First-principles data

- gaseous Ni((CH3)3CNH)Cl: ωB97X-D3(BJ) net dipole moment 5.24 D
- Zr at the Σ11 (332)[1-10] symmetric tilt grain boundary in fcc Cu, one solute atom per 1.20 nm²: RPBE (remark: the same calculation in r2SCAN missed its lab check) E_seg at the most favorable segregation site, relative to a substitutional site in bulk Cu (negative if bound) -0.67 eV
- H-terminated Ge(111) (one H per surface Ge atom), etch step (*Ge)SiCl3 + HCl(g) → *GeH + SiCl4(g) (HCl breaking the last Si-Ge back bond), 1.25 nm² surface cell: r2SCAN+rVV10 Si-Cl distance at the transition state (a bond that the reaction forms) 2.70 Å, Ge-H distance at the transition state (a bond that the reaction forms) 1.95 Å, chlorine–hydrogen separation in the transition state for the bond that breaks 1.77 angstrom, silicon–germanium separation in the transition state for the bond that breaks 2.86 angstrom, lower limit of the transition-state imaginary vibrational frequency 775 cm⁻¹
- 4H-SiC in P63mc, Al on Si's site next to Si on C's site, on the quasi-cubic site of C and the quasi-cubic site of Si, net spin 0 μB at charge +1 and 1 μB at charge 0: DFT (r2SCAN) (remark: such barriers missed their lab check, and real ones can be far lower) activation barrier for capture of an electron at charge +1, Marcus model 2.09 eV, classical hole-capture energy barrier from the crossing of the configuration-coordinate curves, initial charge 0 0.00 eV, hole capture barrier from Marcus theory (initial charge state 0) 0.00 eV
- FeCl2 (10-14), reaction Fe* + 2 Cl* + Hhfac(g) → Fe vacancy + FeCl(hfac)(g) + HCl(g) at a top Fe atom (originally bonded to 5 Cl), 1.50 nm² surface cell: RPBE//r2SCAN+rVV10 (remark: r2SCAN+rVV10 missed its lab check on which materials etch; includes a rearrangement of the surface; its electronic state is in doubt; the vacancy's form may be peculiar to r2SCAN+rVV10) overall reaction energy per atom removed 0.01 eV
- MgZnO2 in space group Pmc2₁ doped to 2.6×10²¹ cm⁻³ with In on the Mg sublattice (12.5% of sites), atomically ordered alloy, neutral dopants on a regular lattice, r2SCAN cell of the dopant-free crystal, SOC off: TASK on r2SCAN geometries (remark: the same calculation in HSE06 missed its lab check) calculated change in Eg with doping (host-like valence edge to host-like conduction edge) -0.674 eV
- reaction Ir(EtCp)(cod)* → Ir(cod)* + (EtCp)* on Ir(211), cod: 1,5-cyclooctadiene: r2SCAN+rVV10//rev-vdW-DF2 (remark: the same calculation in rev-vdW-DF2 missed its lab check; an adsorbate's ring lies on the surface, and has nearly left its metal) energy barrier for the surface reaction from the adsorbed initial state 0.57 eV
- amorphous InGaZnO4 with 6.9 OH per nm², band of the Ga-O stretch of OH bonded to Ga (one mode per cell) at the reacting site before the step O-AlCl2* + H2O → O-AlCl(OH)* + HCl (earlier: AlCl3 monomer binds at O-H and loses Cl as HCl), 1.2 nm² cell: DFT-PBEsol (remark: not checked against measurements; one small patch, and a learned potential made the glass) IR intensity per cell from the dynamic dipole normal to the surface 5.7 km/mol
- dissociation of adsorbed CH3CH2I into adsorbed CH2CH2I and H on Mo(110) at an EtCp precoverage of 2.3 nm⁻², surface cell area 1.75 nm²: r2SCAN+rVV10//rev-vdW-DF2 (remark: the same calculation in rev-vdW-DF2 missed its lab check on clean surfaces' barriers; the path may rise further; any barrier to entering the layer is left out; only an estimate, as no saddle converged; a reactant or product has no intact minimum; further bonds break past the saddle) TS energy vs. gas-phase reactant -0.57 eV
- a free-standing (001) film of 6 cation layers cut from tetragonal (P42/nmc) HfO2, indexed on a 3.6 × 3.6 × 5.2 Å cell, at -3% biaxial strain, bare: one-shot HSE06 on r2SCAN+rVV10 orbitals and geometries (remark: not checked against measurements; it may have no barrier to the lower form; only metastable) surface energy (mean of both faces, relative to the equally strained crystal) 1.2 J m⁻², energy with respect to strain-free monoclinic bulk (P21/c) 585.8 meV per cation
- H_Ni substitutional defect 0.7 Å beneath the Ni-terminated (100) surface of δ-Ni2Si, axis setting b < a < c, H sits beside the vacancy centre, formation of the vacancy included: rev-vdW-DF2 signed vertical distance of H above the clean slab's top atoms 0.76 angstrom, H displacement from the ideal lattice site 2.08 angstrom, minimum H–Ni interatomic distance 1.62 angstrom, minimum H–Si interatomic distance 1.71 angstrom, partial charge on H from Bader analysis -0.45 e, max. host atom displacement 0.29 angstrom
- Mg/Hf co-doped zinc-blende AlN (12.5% Mg and 12.5% Hf, as fractions of cation sites), zero pressure, one Al36Mg6Hf6N48 SQS: DFT-PBEsol (remark: not checked against measurements) ΔE relative to wurtzite 37.9 meV per formula unit
- monoclinic ZrO2 in P21/c, C on O's site next to Cl on O's site, charge -2, spin 1/2, on the O site with 4 Zr at a mean 2.21 Å and the O site with 3 Zr at a mean 2.09 Å, about C1 symmetry, nucleus: C with 4 Zr at 2.13 to 2.21 Å, part of the defect, 4.83 Å from the atom with the most spin: r2SCAN on HSE06 geometries (remark: in a test radical the isotropic part was over 25% off the all-electron value) isotropic ¹³C hyperfine coupling constant -0.21 MHz, ¹³C anisotropic hyperfine parameter b (A∥ = a + 2b) -0.08 MHz
- amorphous indium zinc oxide with an atomic In:Zn ratio of 1:3, In atom (bonded to 5 O; 2.96 Å from the defect) at interstitial H (charge +1; as a hydroxyl; nearest metals Zn at 2.4 Å, Zn at 2.4 Å, Zn at 2.5 Å, Zn at 2.5 Å and In at 3.0 Å): HSE06 on r2SCAN geometries (remark: such values missed their lab check, which had only other elements; a learned potential made the glass; includes a lasting rearrangement of the glass) ¹¹⁵In NQCC (C_Q) -292 MHz
- the reaction MoO2Cl2* → MoOCl2* + O* on Si-terminated tetragonal MoSi2(112) precovered with 8.1 Cl per nm², 1.24 nm² cell: r2SCAN+rVV10//rev-vdW-DF2 (remark: the same calculation in rev-vdW-DF2 missed its lab check on clean surfaces' barriers; the layer has a lower arrangement that the search missed; the surface itself rearranges; the layer rearranges into a higher form than its reference, and a lower one may exist; may include a further rebuilding of the surface; any barrier to entering the layer is left out) TS energy vs. gas-phase reactant -1.27 eV
- rutile SnO2(110) fluorinated to a coverage of 9.3 F atoms/nm², reaction Sn* + 4 F* + 2 PMe3(g) → Sn vacancy + SnF4(PMe3)2(g) at a top Sn atom (originally bonded to 5 O and 1 F), 1.29 nm² surface cell: RPBE//r2SCAN+rVV10 (remark: not checked against measurements; sensitive to the slab's thickness) overall reaction energy per atom removed 1.01 eV
- pristine W(110) after an uptake of 4.7 O atoms nm⁻², recoil ejection of WO from the surface, outward normal recoil on the WO moiety as a whole, bridging ligands shared with neighbours included, surface coordination 10 W-W/1 W-O/2 O-W, W 1.15 Å down from the highest atom, 0.85 nm² surface cell, 0 K: PBEsol on r2SCAN geometries (remark: the same calculation in r2SCAN missed its lab check on differences between elements' cohesive energies) E_removal (neutral WO to infinite separation, unrelaxed) 14.27 eV
- the reaction Ru(acac)3* + O* → Ru(acac)2* + CH3C(O)2CHC(CH3)O* on Ru(10-15) precovered with 5.9 O per nm², 1.69 nm² cell, acac: acetylacetonate: r2SCAN+rVV10//rev-vdW-DF2 (remark: the same calculation in rev-vdW-DF2 missed its lab check on clean surfaces' barriers; the layer rearranges into a higher form than its reference, and a lower one may exist; the search may have missed a lower arrangement of the layer; the barrier may be too low, as DFT didn't follow the whole path; DFT didn't follow the whole path) activation energy Ea (reference: reactants adsorbed separately) 1.92 eV
- niobium mononitride (NbN) in P-6m2, No. 187, V_N–F complex, F coordinated by 6 Nb and 8 N, vacancy formation energy included, F referenced to F2 gas and removed N to elemental N: PBEsol on rescaled r2SCAN geometries (remark: not checked against measurements) solution energy without ZPE correction 1.79 eV, impurity solution energy after r2SCAN zero-point correction 1.82 eV
- bare AlN(10-10) surface, surface Al atom (bonded to 3 N, and to I of the adsorbate; level with the adsorbate-free surface's top heavy atom) beside intact adsorbed SiH2I2, adsorbed at a surface density of 1.08 × 10¹⁴ per cm²: HSE06 ΔSCF on r2SCAN+rVV10 geometries (remark: its lab check passed, but had no case like this; its calibration, in a metal, may not carry over; at best metastable, as a reacted form is lower) Al 2p3/2 binding energy (referenced to the vacuum level of the adsorbate-free surface, calibrated to one measured line) 77.87 eV
- HZO (HfZrO4) in Pc, No. 7, substitutional S on the O site, at an O site coordinated by 2 Hf and 1 Zr (mean distance 2.11 Å), magnetic moment 0 μB in charge state +4 and 1 μB in charge state +3, metastable configuration in charge state +4: DFT (r2SCAN) (remark: it has rearranged away from the named sites; one charge is never the lowest (negative U); the host also self-traps holes; from an extrapolated curve; such barriers missed their lab check, and real ones can be far lower) hole capture barrier from Marcus theory (initial charge state +3) 0.10 eV
- the reaction cyclo[CH2CH2CHCHCH]* → CpH* + H* on Rh(100): r2SCAN+rVV10//rev-vdW-DF2 (remark: not checked against measurements) reaction energy E_rxn, non-interacting separate adsorbates -0.62 eV
- HCl-covered hexagonal La2O3(0001) (5.8 HCl per nm², starting from the bare surface), 1.20 nm² surface cell: r2SCAN+rVV10 (remark: a rebuilt layer, which a real surface needn't reach; from a provisional projection) mean ICOHP in the starting surface of the lanthanum–oxygen back bonds that remain intact, surface La subsequently bonded to 2 added Cl -3.33 eV, mean ICOHP of remaining lanthanum–oxygen back bonds after the modification at surface La attached to 2 added Cl -2.92 eV
- zinc-blende ZnS(110) at 1 ML H2S (one per top Zn), a third of it split into SH and H, adsorbed product of the step S-H* + Si2Cl6 → S-Si(SiCl3)Cl2* + HCl (SiCl3 = trichlorosilyl), adsorbed at a surface density of 0.82 × 10¹⁴ per cm²: r2SCAN on r2SCAN+rVV10 geometries (remark: the surface is metastable, as it has a lower form; the product may have lower forms) ΔVL on adsorption with respect to the adsorbate-free substrate 0.28 eV
- low-quartz SiO2 (0001) surface covered with geminal silanols at 9.7 OH groups per nm², etch step (*O)SiF3 + H(g) → *O• + SiHF3(g) (H• breaking the last Si-O back bond, from the Si side; once the site has reacted with 1 HF), 1.44 nm² surface cell: RPBE//r2SCAN+rVV10 (remark: r2SCAN+rVV10 missed its lab check on barriers; a lower path may exist; semilocal DFT tends to lower or remove radicals' barriers) reaction barrier measured from the adsorbed initial state 1.21 eV, transition-state energy relative to the separated reactants 1.28 eV, reverse activation barrier with respect to the adsorbed final state 0.33 eV, overall reaction barrier, taken as the greatest climb from any state to a later one on the energy profile including desorption 1.28 eV
- bixbyite indium sesquioxide, substitutional Co on the In site, In site, CN = 6 (O), d_avg = 2.18 Å, M = 3 μB (q = +1), 4 μB (q = 0), metastable at q = +1: HISS (remark: this method missed its lab check) (+/0) CTL above the VBM 0.59 eV, (+/0) CTL below the CBM 2.96 eV
- RuTi intermetallic in Pm-3m, No. 221, Ag dissolved, element-rich limits at μi = μi(pure element) or where a vacancy formation energy reaches zero, other compounds neglected: optB86b-vdW on r2SCAN geometries (remark: the same calculation in r2SCAN missed its lab check; this route is in doubt) Q (V_Ru mechanism, equilibrium, Ru-rich, from the most stable site) 7.87 eV, equilibrium activation energy Q for diffusion via Ru vacancies in the Ti-rich limit, measured from its lowest-energy site 4.86 eV
- gas-phase dissociative ionization e⁻ + NiF(iPr-amd) → NiF + iPr-amd⁺ (rearranged) + 2 e⁻, iPr-amd: N,N'-diisopropylacetamidinato: PBE0-D3(BJ)//ωB97X-D3(BJ) (remark: not checked against measurements) thermochemical reaction threshold ΔE(0 K) 9.56 eV
- SiHN(CH3)2* → N(CH3)2* + SiH* step on the ScSi(010) slab with Sc and Si in its terminating layer (bulk axis order c < a < b): RPBE//rev-vdW-DF2 (remark: not checked against measurements) reaction energy E_rxn, non-interacting separate adsorbates -0.59 eV
- diffusion of the pair of substitutional Ge and a vacancy on Ni sites along the Σ5 (310)[001] symmetric tilt grain boundary in CsCl-type NiAl: DFT-PBEsol (remark: not checked against measurements; a path might leave an antisite behind; a lower path may exist) migration barrier along [1-30] 4.09 eV, lowest activation energy for migration along the boundary minus that in the bulk -1.53 eV, migration barrier in the easiest direction minus the bulk's, plus the segregation energy -3.43 eV
- RuAl(110)/SiO2(0001) coincidence interface (α-quartz, O-terminated), Mg on Ru site, substitutional solute on the Ru sublattice at 0.2 Å from the interfacial plane, 1.26 nm² per solute, 10:6 supercell matching, rotation 0°, in-plane strain in SiO2 of 1.1% and -1%: DFT (r2SCAN) (remark: not checked against measurements; an idealized interface, with no sites tried inside the SiO2; the partner has distorted; may not be fully relaxed; the host has moments that may be an artifact; the interface was relaxed in a higher electronic state) energy of the segregated solute minus that of the solute on a substitutional site in bulk RuAl -3.18 eV
- the gas-phase reaction Ir(iPr-amd)(CO)2 → Ir(iPr-amd)(CO) + CO, iPr-amd: N,N'-diisopropylacetamidinato: a collision-limit estimate on CCSD(T)//PBE0-D3(BJ) (remark: not checked against measurements) log10 of the upper limit to the high-pressure-limit rate constant (s⁻¹) at 400 °C -2.7